{"formula": "Mg2CdZnTe4", "sg": "#8", "case": "substitutional antimony on the tellurium site (Sb_{Te}) (next to 2 Cd, 1 Mg and 1 Zn), 1 in 16", "xc": "HSE", "remark": "doubtful", "net spin moment of the cell [μB]": 0.500, "largest spin moment on one atom [μB]": 0.202}
{"formula": "HfZr3O8", "sg": "#121", "case": "neutral hafnium vacancy (V_{Hf}), 48-atom cell", "xc": "GGA-PBEsol", "net spin moment of the cell [μB]": 4, "largest spin moment on one atom [μB]": 0.585}
{"formula": "Ba4Ti3O10", "sg": "#42", "case": "substitutional vanadium on the titanium site (site 1 of 2), 1 in 6", "xc": "Hartree-Fock", "net spin moment of the cell [μB]": 1, "largest spin moment on one atom [μB]": 0.904}
{"formula": "ScIn2Ga3N6", "sg": "#156", "case": "substitutional germanium on the nitrogen site (Ge_{N}) (next to 3 Ga and 1 Sc), 1 in 24", "xc": "GGA-PBEsol", "remark": "doubtful", "net spin moment of the cell [μB]": 0.122, "largest spin moment on one atom [μB]": 0.028}